gaseous Al(iPr)Cl⁻, anion of: chloro(isopropyl)aluminium by ωB97M-V//ωB97X-D3(BJ) -> GS spin multiplicity 1
gaseous AlCl(OSiMe3)⁻, anion of: chloro(trimethylsiloxo)aluminium by ωB97M-V//ωB97X-D3(BJ) -> GS spin multiplicity 1
gaseous OsO3F⁻, anion of: fluorotrioxoosmium by ωB97M-V//ωB97X-D3(BJ) -> GS spin multiplicity 1
gaseous Ni(acac)⁻, anion of: (acetylacetonato)nickel by ωB97M-V//ωB97X-D3(BJ) -> GS spin multiplicity 3
gaseous NBr⁻, in loosely held pieces, anion of: nitrogen monobromide by ωB97M-V//ωB97X-D3(BJ) -> GS spin multiplicity 4
gaseous ReH, name: rhenium monohydride by ωB97M-V//ωB97X-D3(BJ) -> GS spin multiplicity 5
gaseous TaI⁺, cation of: tantalum monoiodide by ωB97M-V//ωB97X-D3(BJ) -> GS spin multiplicity 4
gaseous Al(CF3), name: (trifluoromethyl)aluminium by ωB97M-V//ωB97X-D3(BJ) -> GS spin multiplicity 1
gaseous Fe(C4H6), name: (butadiene)iron by ωB97M-V//ωB97X-D3(BJ) -> GS spin multiplicity 5
gaseous WCl2Br3⁺, cation of: tribromodichlorotungsten by ωB97M-V//ωB97X-D3(BJ) -> GS spin multiplicity 1
gaseous Mo(C6H6)(CO)3⁻, anion of: (benzene)tricarbonylmolybdenum by ωB97M-V//ωB97X-D3(BJ) -> GS spin multiplicity 2
gaseous Rh(N2), name: (dinitrogen)rhodium by ωB97M-V//ωB97X-D3(BJ) -> GS spin multiplicity 2
gaseous Mn(O2CH)2⁺, cation of: bis(formato)manganese by ωB97M-V//ωB97X-D3(BJ) -> GS spin multiplicity 5
gaseous SnH2(tBu)⁺, cation of: (tert-butyl)dihydridotin by ωB97M-V//ωB97X-D3(BJ) -> GS spin multiplicity 1
gaseous IrCl(OH)⁻, anion of: chloro(hydroxo)iridium by ωB97M-V//ωB97X-D3(BJ) -> GS spin multiplicity 3
gaseous Hf(NEtMe), name: (ethylmethylamido)hafnium by ωB97M-V//ωB97X-D3(BJ) -> GS spin multiplicity 2